Relaxed structures from a DFT study of SiCl4 adsorbed on Si-terminated IrSi(011) (axes b < a < c) precovered with 19.1 Ir per nm²

They can include metastable forms and reference structures, such as a clean host or a free molecule. Learned potentials proposed many of the starting structures, and made any amorphous part.

A slab (Cl4Ir78Si49), relaxed in rev-vdW-DF2 with the first 48 atoms held:
131
Lattice="13.176 0 0 -5.5698 11.9409 0 0 0 30" pbc="T T F"
Si 6.923 2.416 6
Si -0.296 2.818 6
Si 2.237 5.401 6
Si 8.194 5.803 6
Si -2.449 8.386 6
Si 3.507 8.788 6
Si 6.04 11.371 6
Si -1.179 11.774 6
Ir 0.398 0.6 6.788
Ir 4.62 2.107 6.788
Ir 8.888 3.585 6.788
Ir -0.066 5.092 6.788
Ir 4.201 6.571 6.788
Ir 8.423 8.078 6.788
Ir -0.485 9.556 6.788
Ir 3.737 11.063 6.788
Ir 6.696 0.194 7.05
Ir 10.963 1.672 7.05
Ir 2.009 3.179 7.05
Ir 6.277 4.657 7.05
Ir -2.677 6.164 7.05
Ir 1.59 7.643 7.05
Ir 5.812 9.15 7.05
Ir -3.096 10.628 7.05
Si 2.703 0.961 7.837
Si 8.66 1.364 7.837
Si 11.193 3.947 7.837
Si 3.973 4.349 7.837
Si 6.506 6.932 7.837
Si -0.713 7.334 7.837
Si 1.82 9.917 7.837
Si 7.777 10.319 7.837
Si 12.434 0.724 8.916
Si 5.215 1.126 8.916
Si 7.747 3.709 8.916
Si 0.528 4.111 8.916
Si 3.061 6.694 8.916
Si 9.018 7.096 8.916
Si -1.625 9.68 8.916
Si 4.331 10.082 8.916
Ir 10.131 0.415 9.704
Ir 1.222 1.894 9.704
Ir 5.444 3.401 9.704
Ir 9.712 4.879 9.704
Ir 0.758 6.386 9.704
Ir 5.025 7.864 9.704
Ir -3.929 9.371 9.704
Ir 0.339 10.849 9.704
Ir 7.53 1.532 9.914
Ir -1.842 7.505 9.91
Ir -2.27 11.916 9.949
Ir -1.366 3.009 10.031
Ir 2.867 4.5 10.011
Ir 7.099 5.944 9.95
Ir 2.439 8.98 10.028
Ir 6.671 10.474 10.02
Si -1.23 5.341 10.725
Si 2.567 11.313 10.735
Si 3.531 2.251 10.82
Si 9.491 2.663 10.789
Si 4.864 5.621 10.816
Si 7.332 8.222 10.821
Si 0.121 8.636 10.779
Si -4.502 11.592 10.813
Si 0.125 2.018 11.816
Si 8.585 5.069 11.754
Si 1.353 5.381 11.816
Si 3.93 7.991 11.816
Si -0.775 11.046 11.761
Si 5.146 11.357 11.822
Si 6.078 2.597 11.864
Si -3.299 8.574 11.862
Ir 6.793 0.396 12.601
Ir 10.905 1.669 12.576
Ir -2.58 6.367 12.571
Ir 1.536 7.631 12.557
Ir 2.092 3.253 12.665
Ir -0.615 4.186 12.68
Ir 5.89 9.225 12.674
Ir 3.183 10.155 12.688
Ir 8.27 2.824 12.826
Ir 6.33 4.883 12.769
Ir -1.098 8.789 12.813
Ir -3.039 10.857 12.764
Ir 7.421 11.759 12.84
Ir 4.255 1.432 12.933
Ir 3.629 5.793 12.857
Ir 8.058 7.406 12.936
Si 8.899 0.615 13.704
Si -0.475 6.574 13.682
Si 4.406 3.645 13.783
Si 8.21 9.623 13.779
Si 2.055 1.03 13.892
Si 5.862 7.001 13.899
Si 10.614 3.643 13.97
Si 1.225 9.585 13.971
Ir 8.802 5.07 14.148
Ir -0.572 11.022 14.166
Ir -0.015 2.117 14.387
Ir 3.793 8.092 14.392
Ir 11.058 0.512 15.019
Ir 1.688 6.473 14.999
Ir -0.283 4.673 15.233
Ir -2.712 8.073 15.239
Ir 3.517 10.65 15.233
Ir 6.68 2.111 15.277
Ir 2.132 3.878 15.291
Ir 5.931 9.855 15.299
Ir 6.419 4.904 15.503
Ir -2.951 10.868 15.495
Ir -5.386 11.627 15.639
Ir 3.982 5.666 15.662
Ir -0.517 7.212 16
Ir 4.558 0.668 16.068
Ir 8.865 1.231 16.06
Ir 2.131 1.5 16.146
Ir 11.016 2.868 16.075
Ir 4.517 3.198 16.063
Ir 10.594 5.43 16.093
Ir 8.36 6.627 16.073
Ir 1.658 8.834 16.069
Ir 8.319 9.16 16.057
Ir 1.229 11.415 16.106
Ir 5.935 7.476 16.152
Ir 8.547 3.78 16.393
Ir -0.819 9.797 16.444
Cl 2.287 8.275 18.91
Cl -0.954 9.171 19.054
Cl 1.446 11.416 19.7
Si 0.927 9.468 19.869
Cl 0.824 8.913 21.818

A slab (Cl4Ir78Si49), relaxed in rev-vdW-DF2 with the first 48 atoms held:
131
Lattice="13.176 0 0 -5.5698 11.9409 0 0 0 30" pbc="T T F"
Si 6.923 2.416 6
Si -0.296 2.818 6
Si 2.237 5.401 6
Si 8.194 5.803 6
Si -2.449 8.386 6
Si 3.507 8.788 6
Si 6.04 11.371 6
Si -1.179 11.774 6
Ir 0.398 0.6 6.788
Ir 4.62 2.107 6.788
Ir 8.888 3.585 6.788
Ir -0.066 5.092 6.788
Ir 4.201 6.571 6.788
Ir 8.423 8.078 6.788
Ir -0.485 9.556 6.788
Ir 3.737 11.063 6.788
Ir 6.696 0.194 7.05
Ir 10.963 1.672 7.05
Ir 2.009 3.179 7.05
Ir 6.277 4.657 7.05
Ir -2.677 6.164 7.05
Ir 1.59 7.643 7.05
Ir 5.812 9.15 7.05
Ir -3.096 10.628 7.05
Si 2.703 0.961 7.837
Si 8.66 1.364 7.837
Si 11.193 3.947 7.837
Si 3.973 4.349 7.837
Si 6.506 6.932 7.837
Si -0.713 7.334 7.837
Si 1.82 9.917 7.837
Si 7.777 10.319 7.837
Si 12.434 0.724 8.916
Si 5.215 1.126 8.916
Si 7.747 3.709 8.916
Si 0.528 4.111 8.916
Si 3.061 6.694 8.916
Si 9.018 7.096 8.916
Si -1.625 9.68 8.916
Si 4.331 10.082 8.916
Ir 10.131 0.415 9.704
Ir 1.222 1.894 9.704
Ir 5.444 3.401 9.704
Ir 9.712 4.879 9.704
Ir 0.758 6.386 9.704
Ir 5.025 7.864 9.704
Ir -3.929 9.371 9.704
Ir 0.339 10.849 9.704
Ir 7.522 1.528 9.912
Ir -1.839 7.5 9.909
Ir -2.267 11.926 9.944
Ir -1.369 2.993 10.022
Ir 2.864 4.495 10.047
Ir 7.108 5.948 9.977
Ir 2.438 8.976 10.022
Ir 6.67 10.484 10.003
Si -1.209 5.313 10.695
Si 2.559 11.312 10.733
Si 9.477 2.653 10.795
Si 4.884 5.602 10.814
Si 7.329 8.241 10.759
Si 0.123 8.642 10.753
Si -4.505 11.603 10.787
Si 3.519 2.249 10.854
Si 0.137 2.004 11.82
Si 8.562 5.009 11.785
Si 1.326 5.335 11.819
Si 3.898 7.96 11.807
Si -3.307 8.531 11.83
Si -0.775 11.059 11.751
Si 5.134 11.335 11.804
Si 6.058 2.591 11.88
Ir -2.626 6.298 12.48
Ir 1.515 7.601 12.526
Ir 6.791 0.414 12.621
Ir 10.9 1.643 12.557
Ir 5.88 9.174 12.599
Ir -0.656 4.16 12.69
Ir 3.181 10.142 12.675
Ir -3.051 10.812 12.684
Ir 2.059 3.241 12.753
Ir 6.316 4.848 12.822
Ir 3.594 5.754 12.807
Ir -1.101 8.749 12.757
Ir 7.397 11.732 12.804
Ir 8.289 2.828 12.878
Ir 8.032 7.354 12.855
Ir 4.222 1.398 12.969
Si -0.506 6.519 13.611
Si 8.942 0.562 13.667
Si 8.184 9.573 13.745
Si 4.361 3.623 13.801
Si 5.823 6.992 13.831
Si 2.041 0.916 13.95
Si 10.533 3.615 13.94
Si 1.229 9.553 13.944
Ir -0.582 10.952 14.141
Ir 8.779 5.118 14.259
Ir -0.033 2.083 14.381
Ir 3.721 8.039 14.384
Ir 11.108 0.421 14.999
Ir 1.584 6.46 14.985
Ir -3.13 7.59 15.014
Ir 6.628 2.075 15.237
Ir -0.372 4.665 15.249
Ir 5.888 9.792 15.207
Ir 3.499 10.602 15.243
Ir 2.006 3.817 15.41
Ir -2.93 10.216 15.374
Ir -5.232 11.477 15.502
Ir 6.35 4.811 15.565
Ir 3.877 5.576 15.559
Ir -0.73 7.335 15.825
Ir 4.419 0.602 15.961
Ir 8.863 1.175 15.986
Ir 10.983 2.816 16.026
Ir 1.575 8.812 16.049
Ir 8.113 8.912 16.033
Ir 4.449 3.149 16.075
Ir 5.812 7.394 16.09
Ir 1.214 11.466 16.071
Ir 2.068 1.404 16.191
Ir 10.57 5.367 16.264
Ir 8.515 3.683 16.426
Ir 8.177 6.37 16.379
Ir -0.758 9.92 16.542
Cl 2.329 8.434 18.893
Cl -0.881 9.437 19.064
Cl -0.092 6.176 19.292
Si 0.517 8.049 19.751
Cl 0.642 8.305 21.76

A slab (Cl4Ir78Si49), relaxed in rev-vdW-DF2 with the first 48 atoms held:
131
Lattice="13.176 0 0 -5.5698 11.9409 0 0 0 30" pbc="T T F"
Si 6.923 2.416 6
Si -0.296 2.818 6
Si 2.237 5.401 6
Si 8.194 5.803 6
Si -2.449 8.386 6
Si 3.507 8.788 6
Si 6.04 11.371 6
Si -1.179 11.774 6
Ir 0.398 0.6 6.788
Ir 4.62 2.107 6.788
Ir 8.888 3.585 6.788
Ir -0.066 5.092 6.788
Ir 4.201 6.571 6.788
Ir 8.423 8.078 6.788
Ir -0.485 9.556 6.788
Ir 3.737 11.063 6.788
Ir 6.696 0.194 7.05
Ir 10.963 1.672 7.05
Ir 2.009 3.179 7.05
Ir 6.277 4.657 7.05
Ir -2.677 6.164 7.05
Ir 1.59 7.643 7.05
Ir 5.812 9.15 7.05
Ir -3.096 10.628 7.05
Si 2.703 0.961 7.837
Si 8.66 1.364 7.837
Si 11.193 3.947 7.837
Si 3.973 4.349 7.837
Si 6.506 6.932 7.837
Si -0.713 7.334 7.837
Si 1.82 9.917 7.837
Si 7.777 10.319 7.837
Si 12.434 0.724 8.916
Si 5.215 1.126 8.916
Si 7.747 3.709 8.916
Si 0.528 4.111 8.916
Si 3.061 6.694 8.916
Si 9.018 7.096 8.916
Si -1.625 9.68 8.916
Si 4.331 10.082 8.916
Ir 10.131 0.415 9.704
Ir 1.222 1.894 9.704
Ir 5.444 3.401 9.704
Ir 9.712 4.879 9.704
Ir 0.758 6.386 9.704
Ir 5.025 7.864 9.704
Ir -3.929 9.371 9.704
Ir 0.339 10.849 9.704
Ir 7.529 1.532 9.916
Ir 7.1 5.944 9.948
Ir -1.843 7.504 9.912
Ir -2.271 11.916 9.947
Ir -1.366 3.006 10.029
Ir 2.867 4.501 10.019
Ir 2.438 8.979 10.026
Ir 6.67 10.474 10.02
Si -1.23 5.339 10.724
Si 2.567 11.312 10.732
Si 3.53 2.249 10.823
Si 9.492 2.662 10.787
Si 4.869 5.62 10.809
Si 7.332 8.22 10.819
Si 0.121 8.637 10.776
Si -4.503 11.593 10.806
Si 0.122 2.015 11.815
Si 8.582 5.062 11.754
Si 1.343 5.375 11.817
Si 3.923 7.984 11.813
Si -0.779 11.042 11.759
Si 5.141 11.351 11.82
Si 6.073 2.589 11.863
Si -3.304 8.564 11.86
Ir 6.789 0.386 12.601
Ir 10.9 1.664 12.574
Ir -2.586 6.356 12.57
Ir 1.528 7.628 12.556
Ir 2.086 3.247 12.672
Ir -0.62 4.181 12.681
Ir 5.887 9.216 12.668
Ir 3.183 10.151 12.682
Ir 8.265 2.815 12.821
Ir 6.325 4.879 12.763
Ir 3.617 5.781 12.836
Ir -1.107 8.779 12.806
Ir -3.045 10.851 12.752
Ir 7.414 11.753 12.831
Ir 4.253 1.427 12.934
Ir 8.055 7.398 12.933
Si 8.894 0.605 13.705
Si -0.484 6.567 13.685
Si 4.401 3.644 13.785
Si 8.203 9.619 13.771
Si 2.047 1.021 13.881
Si 5.856 6.995 13.891
Si 10.612 3.632 13.973
Si 1.225 9.585 13.962
Ir 8.797 5.055 14.148
Ir -0.578 11.006 14.164
Ir -0.026 2.107 14.386
Ir 3.78 8.076 14.383
Ir 11.05 0.495 15.016
Ir 1.674 6.468 15
Ir -0.3 4.665 15.237
Ir -2.72 8.04 15.23
Ir 3.508 10.628 15.233
Ir 6.672 2.101 15.277
Ir 2.11 3.862 15.297
Ir 5.921 9.835 15.296
Ir 6.412 4.881 15.496
Ir -2.956 10.84 15.479
Ir 3.97 5.642 15.629
Ir -5.391 11.605 15.623
Ir -0.527 7.203 16.011
Ir 8.313 9.138 16.045
Ir 4.557 0.648 16.061
Ir 8.853 1.207 16.062
Ir 2.128 1.478 16.136
Ir 11.006 2.848 16.077
Ir 4.501 3.178 16.062
Ir 10.578 5.412 16.104
Ir 8.344 6.608 16.072
Ir 5.919 7.452 16.144
Ir 1.633 8.819 16.065
Ir 1.228 11.39 16.111
Ir 8.536 3.756 16.391
Ir -0.831 9.806 16.464
Cl -1.009 9.154 18.977
Cl -3.506 11.337 19.428
Cl 5.234 0.421 19.708
Si -1.636 10.844 20.03
Cl -1.635 10.305 21.988

A slab (Cl4Ir78Si49), relaxed in rev-vdW-DF2 with the first 48 atoms held:
131
Lattice="13.176 0 0 -5.5698 11.9409 0 0 0 30" pbc="T T F"
Si 6.923 2.416 6
Si -0.296 2.818 6
Si 2.237 5.401 6
Si 8.194 5.803 6
Si -2.449 8.386 6
Si 3.507 8.788 6
Si 6.04 11.371 6
Si -1.179 11.774 6
Ir 0.398 0.6 6.788
Ir 4.62 2.107 6.788
Ir 8.888 3.585 6.788
Ir -0.066 5.092 6.788
Ir 4.201 6.571 6.788
Ir 8.423 8.078 6.788
Ir -0.485 9.556 6.788
Ir 3.737 11.063 6.788
Ir 6.696 0.194 7.05
Ir 10.963 1.672 7.05
Ir 2.009 3.179 7.05
Ir 6.277 4.657 7.05
Ir -2.677 6.164 7.05
Ir 1.59 7.643 7.05
Ir 5.812 9.15 7.05
Ir -3.096 10.628 7.05
Si 2.703 0.961 7.837
Si 8.66 1.364 7.837
Si 11.193 3.947 7.837
Si 3.973 4.349 7.837
Si 6.506 6.932 7.837
Si -0.713 7.334 7.837
Si 1.82 9.917 7.837
Si 7.777 10.319 7.837
Si 12.434 0.724 8.916
Si 5.215 1.126 8.916
Si 7.747 3.709 8.916
Si 0.528 4.111 8.916
Si 3.061 6.694 8.916
Si 9.018 7.096 8.916
Si -1.625 9.68 8.916
Si 4.331 10.082 8.916
Ir 10.131 0.415 9.704
Ir 1.222 1.894 9.704
Ir 5.444 3.401 9.704
Ir 9.712 4.879 9.704
Ir 0.758 6.386 9.704
Ir 5.025 7.864 9.704
Ir -3.929 9.371 9.704
Ir 0.339 10.849 9.704
Ir 7.534 1.53 9.911
Ir 7.105 5.956 9.943
Ir -1.851 7.499 9.913
Ir -1.365 3.005 10.023
Ir 2.867 4.513 10.002
Ir 2.434 8.964 10.022
Ir 6.666 10.466 10.049
Ir -2.265 11.918 9.975
Si -1.244 5.342 10.73
Si 2.594 11.284 10.698
Si 3.526 2.269 10.758
Si 9.496 2.671 10.754
Si 4.867 5.634 10.783
Si 0.105 8.624 10.796
Si -4.488 11.573 10.812
Si 7.322 8.219 10.854
Si 8.597 5.09 11.75
Si 0.092 1.987 11.807
Si 6.065 2.558 11.83
Si 1.331 5.365 11.803
Si 3.939 7.977 11.819
Si -0.809 10.98 11.785
Si 5.126 11.307 11.82
Si -3.316 8.561 11.881
Ir 6.747 0.327 12.485
Ir 10.885 1.633 12.533
Ir 2.076 3.201 12.594
Ir -2.583 6.381 12.62
Ir 1.526 7.614 12.558
Ir -0.618 4.174 12.671
Ir 6.322 4.843 12.677
Ir 3.148 10.133 12.695
Ir 8.269 2.778 12.755
Ir 3.591 5.762 12.799
Ir 5.861 9.21 12.755
Ir -3.057 10.821 12.819
Ir 7.394 11.722 12.801
Ir 4.229 1.383 12.855
Ir -1.086 8.797 12.877
Ir 8.027 7.369 12.97
Si 8.863 0.551 13.621
Si 4.376 3.603 13.738
Si -0.433 6.532 13.671
Si 2.016 1.022 13.827
Si 8.165 9.595 13.799
Si 10.608 3.596 13.934
Si 5.84 6.887 13.944
Si 1.16 9.583 13.944
Ir 8.788 4.978 14.143
Ir -0.593 11.087 14.261
Ir -0.089 2.068 14.385
Ir 3.762 8.051 14.381
Ir 10.951 0.496 14.995
Ir 6.249 1.611 15.018
Ir 1.728 6.388 15
Ir 2.08 3.82 15.204
Ir -0.314 4.624 15.245
Ir -2.745 8.048 15.239
Ir 3.425 10.635 15.257
Ir 6.44 4.237 15.359
Ir 5.804 9.787 15.406
Ir 4.137 5.501 15.492
Ir -3.026 10.779 15.559
Ir 7.675 11.546 15.552
Ir 8.646 1.358 15.845
Ir 10.916 2.846 16.046
Ir 4.306 2.935 16.024
Ir 8.222 6.578 15.954
Ir -0.516 7.138 15.992
Ir 1.605 8.783 16.029
Ir 2.004 1.421 16.085
Ir 10.582 5.488 16.081
Ir 8.249 9.121 16.074
Ir 5.868 7.374 16.184
Ir 1.191 11.334 16.277
Ir 4.369 0.397 16.377
Ir -0.863 9.649 16.427
Ir 8.596 3.959 16.553
Cl 8.294 3.308 18.98
Cl 5.74 5.447 19.321
Cl 8.885 6.538 19.682
Si 7.599 5.008 19.991
Cl 7.55 4.488 21.953

A slab (Cl4Ir78Si49), relaxed in rev-vdW-DF2 with the first 48 atoms held:
131
Lattice="13.176 0 0 -5.5698 11.9409 0 0 0 30" pbc="T T F"
Si 6.923 2.416 6
Si -0.296 2.818 6
Si 2.237 5.401 6
Si 8.194 5.803 6
Si -2.449 8.386 6
Si 3.507 8.788 6
Si 6.04 11.371 6
Si -1.179 11.774 6
Ir 0.398 0.6 6.788
Ir 4.62 2.107 6.788
Ir 8.888 3.585 6.788
Ir -0.066 5.092 6.788
Ir 4.201 6.571 6.788
Ir 8.423 8.078 6.788
Ir -0.485 9.556 6.788
Ir 3.737 11.063 6.788
Ir 6.696 0.194 7.05
Ir 10.963 1.672 7.05
Ir 2.009 3.179 7.05
Ir 6.277 4.657 7.05
Ir -2.677 6.164 7.05
Ir 1.59 7.643 7.05
Ir 5.812 9.15 7.05
Ir -3.096 10.628 7.05
Si 2.703 0.961 7.837
Si 8.66 1.364 7.837
Si 11.193 3.947 7.837
Si 3.973 4.349 7.837
Si 6.506 6.932 7.837
Si -0.713 7.334 7.837
Si 1.82 9.917 7.837
Si 7.777 10.319 7.837
Si 12.434 0.724 8.916
Si 5.215 1.126 8.916
Si 7.747 3.709 8.916
Si 0.528 4.111 8.916
Si 3.061 6.694 8.916
Si 9.018 7.096 8.916
Si -1.625 9.68 8.916
Si 4.331 10.082 8.916
Ir 10.131 0.415 9.704
Ir 1.222 1.894 9.704
Ir 5.444 3.401 9.704
Ir 9.712 4.879 9.704
Ir 0.758 6.386 9.704
Ir 5.025 7.864 9.704
Ir -3.929 9.371 9.704
Ir 0.339 10.849 9.704
Ir 7.531 1.535 9.911
Ir 7.103 5.946 9.948
Ir -1.843 7.503 9.915
Ir -2.274 11.914 9.949
Ir -1.364 3.01 10.028
Ir 2.868 4.504 10.021
Ir 2.438 8.979 10.03
Ir 6.67 10.47 10.011
Si -1.236 5.343 10.736
Si 2.573 11.312 10.724
Si 3.529 2.251 10.821
Si 9.495 2.666 10.779
Si 4.872 5.622 10.812
Si 7.334 8.221 10.821
Si 0.12 8.633 10.787
Si -4.509 11.592 10.816
Si 0.127 2.02 11.816
Si 8.598 5.075 11.761
Si 1.342 5.385 11.822
Si 3.929 7.988 11.816
Si -0.789 11.038 11.752
Si 5.156 11.351 11.818
Si 6.073 2.602 11.861
Si -3.297 8.565 11.863
Ir 6.795 0.392 12.571
Ir 10.908 1.662 12.556
Ir -2.579 6.364 12.603
Ir 1.531 7.639 12.574
Ir 2.088 3.253 12.673
Ir -0.62 4.183 12.688
Ir 5.896 9.225 12.667
Ir 3.189 10.154 12.676
Ir 8.271 2.816 12.81
Ir 6.333 4.887 12.762
Ir 3.616 5.787 12.839
Ir -1.105 8.793 12.823
Ir -3.045 10.853 12.769
Ir 4.256 1.434 12.935
Ir 8.059 7.399 12.932
Ir 7.432 11.764 12.858
Si 8.895 0.609 13.69
Si -0.473 6.586 13.705
Si 4.408 3.652 13.778
Si 8.209 9.614 13.783
Si 2.062 1.03 13.9
Si 5.862 7 13.896
Si 10.599 3.61 13.977
Si 1.243 9.614 13.967
Ir -0.572 11.037 14.144
Ir 8.8 5.045 14.165
Ir -0.006 2.121 14.392
Ir 3.794 8.086 14.384
Ir 11.066 0.506 15
Ir 1.691 6.483 15.018
Ir -0.278 4.68 15.232
Ir 3.527 10.641 15.225
Ir 6.68 2.117 15.25
Ir 2.135 3.884 15.299
Ir -2.684 8.085 15.278
Ir 5.94 9.85 15.296
Ir 6.431 4.899 15.496
Ir -2.947 10.875 15.504
Ir 3.994 5.658 15.634
Ir -5.385 11.636 15.66
Ir 8.859 1.231 16.016
Ir 4.568 0.66 16.067
Ir 11.045 2.862 16.073
Ir 4.525 3.192 16.056
Ir 10.611 5.442 16.097
Ir 8.371 6.638 16.066
Ir -0.503 7.199 16.063
Ir 5.944 7.472 16.149
Ir 1.648 8.836 16.073
Ir 8.327 9.168 16.062
Ir 1.227 11.398 16.083
Ir 2.141 1.505 16.152
Ir -0.819 9.75 16.392
Ir 8.567 3.827 16.454
Cl 11.787 2.612 18.924
Cl 8.515 3.407 19.063
Cl 9.513 0.212 19.332
Si 9.99 2.13 19.773
Cl 10.1 2.409 21.78

A slab (Ir78Si48), relaxed in rev-vdW-DF2 with the first 48 atoms held:
126
Lattice="13.176 0 0 -5.5698 11.9409 0 0 0 30" pbc="T T F"
Si 6.923 2.416 6
Si -0.296 2.818 6
Si 2.237 5.401 6
Si 8.194 5.803 6
Si -2.449 8.386 6
Si 3.507 8.788 6
Si 6.04 11.371 6
Si -1.179 11.774 6
Ir 0.398 0.6 6.788
Ir 4.62 2.107 6.788
Ir 8.888 3.585 6.788
Ir -0.066 5.092 6.788
Ir 4.201 6.571 6.788
Ir 8.423 8.078 6.788
Ir -0.485 9.556 6.788
Ir 3.737 11.063 6.788
Ir 6.696 0.194 7.05
Ir 10.963 1.672 7.05
Ir 2.009 3.179 7.05
Ir 6.277 4.657 7.05
Ir -2.677 6.164 7.05
Ir 1.59 7.643 7.05
Ir 5.812 9.15 7.05
Ir -3.096 10.628 7.05
Si 2.703 0.961 7.837
Si 8.66 1.364 7.837
Si 11.193 3.947 7.837
Si 3.973 4.349 7.837
Si 6.506 6.932 7.837
Si -0.713 7.334 7.837
Si 1.82 9.917 7.837
Si 7.777 10.319 7.837
Si 12.434 0.724 8.916
Si 5.215 1.126 8.916
Si 7.747 3.709 8.916
Si 0.528 4.111 8.916
Si 3.061 6.694 8.916
Si 9.018 7.096 8.916
Si -1.625 9.68 8.916
Si 4.331 10.082 8.916
Ir 10.131 0.415 9.704
Ir 1.222 1.894 9.704
Ir 5.444 3.401 9.704
Ir 9.712 4.879 9.704
Ir 0.758 6.386 9.704
Ir 5.025 7.864 9.704
Ir -3.929 9.371 9.704
Ir 0.339 10.849 9.704
Ir 7.522 1.527 9.909
Ir -1.838 7.499 9.912
Ir -2.267 11.926 9.943
Ir -1.369 2.994 10.022
Ir 7.108 5.947 9.975
Ir 2.437 8.974 10.024
Ir 6.67 10.482 9.999
Ir 2.861 4.495 10.051
Si -1.21 5.313 10.701
Si 2.562 11.312 10.728
Si 9.477 2.654 10.792
Si 4.885 5.601 10.809
Si 7.331 8.238 10.758
Si 0.124 8.639 10.757
Si -4.509 11.604 10.782
Si 3.518 2.248 10.854
Si -0.789 11.049 11.746
Si 0.132 2.004 11.818
Si 8.561 5.008 11.785
Si 1.319 5.338 11.822
Si 3.894 7.954 11.807
Si -3.31 8.519 11.829
Si 5.136 11.332 11.801
Si 6.053 2.587 11.878
Ir -2.626 6.294 12.491
Ir 1.509 7.605 12.541
Ir 6.791 0.409 12.605
Ir 10.897 1.64 12.554
Ir 5.884 9.168 12.589
Ir -0.655 4.16 12.695
Ir 3.192 10.14 12.667
Ir -3.067 10.806 12.674
Ir 2.055 3.235 12.754
Ir 6.312 4.843 12.818
Ir 3.589 5.748 12.796
Ir -1.11 8.751 12.757
Ir 7.395 11.733 12.803
Ir 8.285 2.821 12.872
Ir 8.03 7.345 12.856
Ir 4.22 1.393 12.974
Si -0.516 6.525 13.634
Si 8.935 0.555 13.664
Si 8.175 9.568 13.741
Si 4.355 3.621 13.802
Si 5.805 6.99 13.816
Si 2.03 0.912 13.944
Si 10.531 3.609 13.939
Si 1.255 9.572 13.945
Ir -0.574 10.952 14.12
Ir 8.771 5.105 14.259
Ir -0.053 2.075 14.384
Ir 3.696 8.028 14.391
Ir 11.081 0.411 14.995
Ir 1.556 6.459 15.004
Ir -3.142 7.576 15.027
Ir 6.594 2.054 15.225
Ir 5.859 9.777 15.198
Ir -0.401 4.657 15.261
Ir 3.47 10.588 15.25
Ir 1.978 3.808 15.406
Ir -2.954 10.21 15.379
Ir 3.853 5.556 15.544
Ir -5.263 11.465 15.501
Ir 6.325 4.79 15.555
Ir -0.758 7.326 15.87
Ir 4.38 0.563 15.962
Ir 8.831 1.164 15.981
Ir 10.953 2.805 16.027
Ir 8.09 8.901 16.02
Ir 4.419 3.122 16.07
Ir 5.788 7.376 16.075
Ir 1.518 8.8 16.058
Ir 1.181 11.449 16.082
Ir 2.035 1.394 16.182
Ir 10.543 5.354 16.286
Ir 8.486 3.671 16.425
Ir 8.151 6.355 16.369
Ir -0.782 9.891 16.509
